r²SCAN+rVV10 gives KLaO2(10-14) with a SrTiO3(110) overlayer a work of separation of 0.535 J/m^2, a d_min (film–substrate) of 2.37 Å and an interface dipole (ID) of 0.957 eV. r²SCAN+rVV10 predicts that LiC(101) with a hexagonal GaN(10-10) overlayer has a work of separation of 1.12 J/m^2, a d_min (film–substrate) of 1.94 Å and an interface dipole (ID) of 1.33 eV. r²SCAN+rVV10 predicts that CuAl2(211) with a LuS(100) overlayer, coincidence cell 3 has a work of separation of 1.59 J/m^2, a d_min (film–substrate) of 2.39 Å and a ΔΦ (LuS relative to CuAl2) of -1.85 eV. r²SCAN+rVV10 predicts that SrCN2(01-12) with a WO3(001) overlayer has a work of separation of 0.460 J/m^2, a d_min (film–substrate) of 2.44 Å and an interface dipole (ID) of 1.55 eV. r²SCAN+rVV10 gives Ge2Sb2Te5(0001) with a ZnGeO3(0001) overlayer a work of separation of 0.469 J/m^2, a d_min (film–substrate) of 2.88 Å and an interface dipole (ID) of 0.695 eV. r²SCAN+rVV10 gives ZnGa2O4(110) with a Zr5Al3C(10-10) overlayer (remark: this method failed a lab check: work of separation) a work of separation of 2.86 J/m^2. r²SCAN+rVV10 gives Ag(100) with a Nb3Ge(100) overlayer, coincidence cell 4 a work of separation of 2.65 J/m^2, a d_min (film–substrate) of 2.64 Å and a ΔΦ (Nb3Ge relative to Ag) of -0.574 eV. r²SCAN+rVV10 gives Im-3m Mo(100) on I-42m Zr3GeO8(001) (remark: this method failed a lab check: work of separation) a work of separation of 2.37 J/m^2. r²SCAN+rVV10 gives Sr2Sn(001) with a hexagonal NbN(10-11) overlayer (remark: this method failed a lab check: work of separation) a work of separation of 1.57 J/m^2. r²SCAN+rVV10 predicts that LuNiSb(110) with a MgO(100) overlayer has a work of separation of 0.943 J/m^2, a d_min (film–substrate) of 2.30 Å and an interface dipole (ID) of -1.58 eV. r²SCAN+rVV10 predicts that Cu(111) with a BaAg5(10-10) overlayer, coincidence cell 2 has a work of separation of 2.13 J/m^2, a d_min (film–substrate) of 2.47 Å and a ΔΦ (BaAg5 relative to Cu) of -0.730 eV. r²SCAN+rVV10 gives CuInS2(101) with a CuScO2(11-22) overlayer a work of separation of 1.43 J/m^2, a d_min (film–substrate) of 2.06 Å and an interface dipole (ID) of -0.903 eV. r²SCAN+rVV10 gives RbLaO2(10-14) with a La2BiO2(101) overlayer (remark: this method failed a lab check: work of separation) a work of separation of 0.787 J/m^2. r²SCAN+rVV10 predicts that CaMg2Sb2(0001) with a KNO3(11-20) overlayer has a work of separation of 0.513 J/m^2, a d_min (film–substrate) of 2.09 Å and an interface dipole (ID) of -1.04 eV. r²SCAN+rVV10 gives ZnGa2Te4(001) with a SrN6(001) overlayer, coincidence cell 2 a work of separation of 0.371 J/m^2, a d_min (film–substrate) of 2.03 Å and an interface dipole (ID) of -0.361 eV. r²SCAN+rVV10 predicts that HgIn(11-20) with a hexagonal C(0001) overlayer has a work of separation of 0.338 J/m^2, a d_min (film–substrate) of 3.40 Å and a ΔΦ (C relative to HgIn) of 0.256 eV. r²SCAN+rVV10 gives KLuS2(10-14) with a TiAl(001) overlayer, coincidence cell 3 (remark: this method failed a lab check: work of separation) a work of separation of 1.40 J/m^2. r²SCAN+rVV10 predicts that Tm2O2S(0001) with a NaNO3(0001) overlayer has a work of separation of 0.368 J/m^2, a d_min (film–substrate) of 2.43 Å and an interface dipole (ID) of -0.202 eV. r²SCAN+rVV10 predicts that BaO2(001) with a hexagonal MoS2(0001) overlayer has a work of separation of 0.408 J/m^2, a d_min (film–substrate) of 2.98 Å and an interface dipole (ID) of 0.298 eV. r²SCAN+rVV10 gives PrMg2(100) with a TiGe2(010) overlayer a work of separation of 2.32 J/m^2, a d_min (film–substrate) of 2.64 Å and a ΔΦ (TiGe2 relative to PrMg2) of 1.54 eV. r²SCAN+rVV10 gives Y2MoO6(010) with a HfO2(010) (Pbca) overlayer a work of separation of 3.05 J/m^2, a d_min (film–substrate) of 1.98 Å and an interface dipole (ID) of 0.454 eV. r²SCAN+rVV10 gives LaAsTe(101) with a V(100) overlayer (remark: this method failed a lab check: work of separation) a work of separation of 2.17 J/m^2. r²SCAN+rVV10 predicts that Fm-3m Au(111) on I4/mmm Ca2ZnN2(001) (remark: this method failed a lab check: work of separation) has a work of separation of 1.14 J/m^2. r²SCAN+rVV10 gives ScAlN2(010) [wurtzite (10-10)] with a Xe(100) overlayer, coincidence cell 2 a work of separation of 0.222 J/m^2, a d_min (film–substrate) of 3.26 Å and an interface dipole (ID) of -0.705 eV. r²SCAN+rVV10 predicts that ZnSe(110) with a CuInS2(110) overlayer has a work of separation of 1.16 J/m^2, a d_min (film–substrate) of 2.32 Å and an interface dipole (ID) of 0.0178 eV. r²SCAN+rVV10 predicts that SrBi2O4(100) with a c-BN(110) overlayer has a work of separation of 0.646 J/m^2, a d_min (film–substrate) of 1.54 Å and an interface dipole (ID) of 2.29 eV. r²SCAN+rVV10 gives NiF2(100) with a BaZrO3(100) overlayer a work of separation of 1.06 J/m^2, a d_min (film–substrate) of 2.03 Å and an interface dipole (ID) of -2.05 eV. r²SCAN+rVV10 gives the Ru(0001)–ScPO4(100) interface (remark: this method failed a lab check: a work of adhesion's change between two substrates) a work of separation of 0.930 J/m^2, a min(W_sep, 2γ_metal) of 0.927 J/m^2 and a wetting angle of 136 degrees. r²SCAN+rVV10 gives F-43m CdS(110) on R-3m CuAlO2(01-12) a work of separation of 0.808 J/m^2, a d_min (film–substrate) of 2.57 Å and an interface dipole (ID) of 0.338 eV. r²SCAN+rVV10 gives YCuS2(100) with a cubic ZnS(110) overlayer a work of separation of 0.291 J/m^2, a d_min (film–substrate) of 2.34 Å and an interface dipole (ID) of -0.00508 eV. r²SCAN+rVV10 gives Gd2O3(110) with a cubic CdSe(110) overlayer a work of separation of 0.679 J/m^2, a d_min (film–substrate) of 2.17 Å and an interface dipole (ID) of 2.01 eV. r²SCAN+rVV10 predicts that CaSnF6(01-12) with a FeAs2(001) overlayer has a work of separation of 0.620 J/m^2, a d_min (film–substrate) of 2.06 Å and an interface dipole (ID) of -0.217 eV.